DFT results

* Sn4Ca2Se3S3 (#10): DFT-PBEsol cell volume per atom 25 Å³ per atom